{"formula": "WTa₂SeS₅", "sg": "Cm", "xc": "r²SCAN+D4", "exfoliation energy per unit area [meV Å⁻²]": 19.5, "exfoliation energy without dispersion correction [meV Å⁻²]": 5.3}
{"formula": "VAlO₃", "sg": "R3̄", "xc": "r²SCAN+U+rVV10", "bulk modulus [GPa]": 243}
{"formula": "MoWO₆", "sg": "P6̄", "xc": "r²SCAN+rVV10", "magnetization M [Bohr magnetons per atom]": 0.0}
{"formula": "Sr16AuZr7O30(O2)", "sg": "P1", "xc": "r²SCAN0", "remark": "the magnetic order is undecided", "maximum local moment m_max [Bohr magnetons]": 0.52, "Js [T]": 0.01}
{"formula": "SnCs₄GeSi₂", "sg": "C2/c", "xc": "the study of doping limits (r²SCAN+rVV10, against HSE06's band edges)", "EF − EV at the p-type doping limit [eV]": -0.19, "n-type pinning energy below the CBM [eV]": -0.37, "larger of the n-type and p-type doping limits [eV]": -0.19}
{"formula": "cubic MoBaO₃ (211) surface", "xc": "r²SCAN", "γ_surf [J m-2]": 1.4}
{"formula": "MgCsSb", "sg": "P4/nmm", "xc": "HSE06", "calculated minimum direct energy gap [eV]": 1.42, "calculated band gap with SOC [eV]": 1.13}
{"formula": "BiBa₂I", "sg": "C2/c", "xc": "r²SCAN+rVV10", "magnetization M [Bohr magnetons per atom]": 0.0}